{"formula": "Al2 Sr1 Te4", "sg": "Cccm, #66", "xc": "r2SCAN+rVV10", "shear modulus [GPa]": 17.8, "Young's modulus [GPa]": 44.2, "Poisson ratio": 0.24, "density [g/cm³]": 4.66, "hydrostatic bulk modulus [GPa]": 27.9, "universal anisotropy index": 0.56}
{"formula": "Ba4CuInS6", "sg": "P21/c", "xc": "r2SCAN+rVV10", "shear modulus [GPa]": 23.6, "Young's modulus [GPa]": 59.0, "Poisson ratio": 0.25, "density [g/cm³]": 4.65, "hydrostatic bulk modulus [GPa]": 38.5, "universal anisotropy index": 0.29}